Task: estimate the r²SCANh result for cubic RuP$_{3}$ (ruthenium phosphide) [Im-3, cubic].
Answer: magnetization M 0.00 μB/atom

Q: What does r²SCAN+U give for monoclinic Lu$_{3}$BiMo$_{2}$O$_{12}$ (lutetium bismuth molybdenum oxide) [C2, monoclinic]?
A: The average volume per atom is 12.7 Å^3/atom.

Q: What does r²SCAN+U with independent particles and r²SCAN+U's gap give for trigonal WMo$_{2}$O$_{6}$ (tungsten molybdenum oxide) [P-31m, trigonal]?
A: The polarization anisotropy of the absorption onset is 0.02 eV, the ion-clamped dielectric constant within the independent-particle approximation (IPA) is 8.06, the linear absorption coefficient at a wavelength of 589 nm is 10.42 per μm and the photovoltaic efficiency limit for an absorber thickness of 30 nm is 15.1 %.

Task: estimate the G₀W₀@r²SCAN result for tetragonal BaAu$_{2}$O$_{4}$ (barium gold oxide) [I4$_{1}$/a, tetragonal] (start: r²SCAN).
Answer: minimum direct band gap E$_{g}$ (G0W0 on r2SCAN) 3.18 eV and r2SCAN-based G0W0 direct–fundamental gap difference 0.03 eV

Q: What does DFT-r2SCAN give for the (011) surface of Sc7Ti4N12 [P-1]?
A: The surface energy is 1.62 J/m2.

Q: What does a learned potential, on a structure that the potential relaxed and DFT didn't give for hexagonal Be$_{2}$GeN [P6$_{3}$/mmc, hexagonal]?
A: The V$_{MLIP}$ (MLIP-relaxed geometry, not DFT-relaxed) is 9.86 Å^3/atom, the E$_{f}$ (MLIP energy and geometry, not DFT-relaxed) is -0.416 eV atom⁻¹ and the MLIP energy above competing phases (MLIP-relaxed structure, no DFT relaxation) is 351 meV/atom.

Q: What does r²SCAN+rVV10 give for trigonal BaCa$_{6}$Mg$_{3}$Sn$_{2}$Si$_{6}$O$_{24}$ [P-3, trigonal]?
A: The average volume per atom is 12.1 Å^3/atom.

Q: What does r²SCAN+rVV10 give for monoclinic PdPtP$_{4}$ (palladium platinum phosphide) [P2$_{1}$/c, monoclinic]?
A: The shear modulus is 117 GPa and the Young modulus is 288 GPa.

Task: estimate the DFT-r2SCAN result for LiSc2O3 [I4/mmm].
Answer: average volume per atom 10.2 Å^3/atom

Task: estimate the r²SCAN+rVV10 result for tetragonal Y$_{5}$Ru$_{2}$Bi intermetallic [I4/mcm, tetragonal].
Answer: shear modulus 24 GPa and Young modulus 65 GPa

Q: What does DFT-r2SCAN give for orthorhombic Hf$_{3}$S (hafnium sulfide) [Cmcm, orthorhombic]?
A: The average volume per atom is 18.7 Å^3/atom.

Task: estimate the r²SCAN+U result for orthorhombic MgFe$_{2}$F$_{6}$ (magnesium iron fluoride) [Pnnm, orthorhombic].
Answer: B$_{0}$ 33 GPa

Q: What does ensemble Monte Carlo (on r²SCAN's valleys corrected by HSE06) give for hexagonal LiSrP (lithium strontium phosphide) [P6$_{3}$/mmc, hexagonal]?
A: The drift velocity of electrons in an electric field of 100 kV/cm is 0.64 10⁷ cm/s.

Q: What does DFT-HSE06 give for rhombohedral CuNbO$_{3}$ (copper niobium oxide) [R3c, rhombohedral]?
A: The computed band-gap energy is 1.80 eV.
When CuNbO3 (C2/m) is measured, the band gap is 2.0 eV (approximate value).

Q: What does r²SCAN+rVV10 give for triclinic Zn$_{7}$Al$_{2}$O$_{14}$H$_{14}$Br$_{6}$F$_{4}$ [P-1, triclinic]?
A: The B$_{0}$ is 38 GPa.

Q: What does DFT-r2SCAN give for cubic Cs$_{2}$NaAs$_{3}$O$_{9}$ [P2$_{1}$3, cubic]?
A: The volumetric mass density is 3.79 g/cc, the energy relative to competing phases is 22 meV/atom and the E$_{coh}$ per atom is 4.08 eV atom⁻¹.

Q: What does r²SCAN+D4 give for GaAlTeSe [P63mc]?
A: The magnetization M is 0.00 μB/atom.

Task: estimate the DFT-HSE06 result for rhombohedral LiGa$_{2}$Al$_{4}$SnAs$_{7}$ [R3m, rhombohedral].
Answer: κ$_{lat}$ (a axis, 300 K, HSE06 BTE) 22.72 W/(m·K), HSE06 phonon thermal conductivity in the b direction at 300 K from Boltzmann transport theory 22.72 W/(m·K), lattice thermal conductivity along the c axis at 300 K (BTE, HSE06) 2.77 W/(m·K), thermal-conductivity-weighted median phonon mean free path at 300 K from HSE06 BTE calculations 93.6 nm, Tr(κ$_{L}$)/3 of the isotope-pure crystal at 300 K from the phonon Boltzmann equation with HSE06 16.38 W/(m·K) and relative weight of the four-phonon channel in the scattering of phonons that carry heat, from HSE06-based Boltzmann transport at 300 K 13.2 %

Task: estimate the DFT-r2SCAN result for Ca2Zr7O16 [R-3].
Answer: average volume per atom 12.4 Å^3/atom

Q: What does r²SCAN+rVV10 give for monoclinic Ag$_{2}$SeO$_{3}$ [P2$_{1}$/c, monoclinic]?
A: The E$_{f}$ is -0.59 eV atom⁻¹.
Measurements on it find a formation enthalpy of -87.3 kcal/mol (298 K).

Task: estimate the r²SCAN+U result for 3R-CuRhO$_{2}$.
Answer: frequency of the highest optical mode at q = 0 neglecting LO–TO splitting 686 1/cm, relative contribution of the strongest band to the total infrared intensity 79 %, integrated molar absorption coefficient of the strongest IR line 1198 km/mol per formula unit, volume-normalised total infrared band strength 32.46 km/mol per Å³ and wavenumber of the most intense infrared absorption band 567 1/cm

Q: What does r²SCAN+U give for monoclinic Al$_{2}$CrTi$_{2}$O$_{8}$ (aluminum chromium titanium oxide) [Pc, monoclinic]?
A: The volumetric mass density is 4.40 g/cc and the energy relative to competing phases is 58 meV/atom.

Q: What does HSE06+D3 give for orthorhombic Na2CuAgH4 [Pmn21, orthorhombic]?
A: The computed band-gap energy is 1.48 eV.

Task: estimate the r²SCAN+rVV10 result for the (3 1 0) surface plane of orthorhombic MgHg$_{2}$Se$_{3}$ (magnesium mercury selenide) [Cmc2$_{1}$, orthorhombic].
Answer: surface energy 0.35 J/m2

Q: What does r²SCAN+rVV10 give for hexagonal Cs$_{3}$NaCuSiAs$_{3}$ [P-6, hexagonal]?
A: The volumetric mass density is 4.41 g/cc, the energy relative to competing phases is 84 meV/atom and the E$_{coh}$ per atom is 2.87 eV atom⁻¹.

Q: What does DFT-r2SCAN give for tetragonal Ca$_{3}$Ta$_{2}$Si (calcium tantalum silicide) [P4/nmm, tetragonal]?
A: The current spin polarization (I$_{maj}$ − I$_{min}$)/(I$_{maj}$ + I$_{min}$) is 0.00 %, the smallest principal value of the plasma frequency tensor is 1.61 eV, the intraband plasma frequency maximised over crystal directions is 3.10 eV, the resistivity × mean free path (ρλ) is 25.3 10⁻¹⁶ Ω m², the resistivity times electron mean free path along the axis where the product is smallest is 19.9 10⁻¹⁶ Ω m² and the resistivity times electron mean free path along the axis where the product is largest is 55.1 10⁻¹⁶ Ω m².

Q: What does DFT-r2SCAN give for tetragonal TaV$_{5}$Si$_{2}$ (tantalum vanadium silicide) [P-4m2, tetragonal]?
A: The B$_{0}$ is 203 GPa.

Q: What does r²SCAN+U give for triclinic CaTi$_{4}$O$_{8}$ (calcium titanium oxide) [P-1, triclinic]?
A: The magnetization M is 0.00 μB/atom.

Task: estimate the DFT-r2SCAN result for the (103) surface of MgGa2SiAs4 [I-42m].
Answer: surface energy 0.80 J/m2

Task: estimate the r²SCAN+rVV10 result for rhombohedral In$_{8}$TeS$_{7}$ [R3m, rhombohedral].
Answer: volumetric mass density 4.74 g/cc, energy relative to competing phases 26 meV/atom and E$_{coh}$ per atom 3.47 eV atom⁻¹

Task: estimate the DFT-r2SCAN result for the (1 0 0) surface plane of cubic In$_{9}$O$_{8}$ (indium oxide) [Fm-3m, cubic].
Answer: work function Φ 4.53 eV

Task: estimate the Boltzmann equation in r²SCAN+U result for mullite-type BiMn$_{2}$O$_{5}$ (temperature: 300) (remark: without scattering by spins).
Answer: average κ$_{lat}$ (r2SCAN+U, 300 K) 5.54 W/(m·K), lattice thermal conductivity along the least conductive direction at 300 K (BTE, r2SCAN+U) 4.67 W/(m·K) and r2SCAN+U Boltzmann-transport phonon thermal conductivity anisotropy factor (highest/lowest direction) at T = 300 K 1.35